DFT results

formula & space group & functional & DOS within ~0.4 eV of E$_F$ [states/eV per atom] \\
\hline
Ti$_2$NbVSi$_4$ & #47 & DFT-HSE06 & 0.374 \\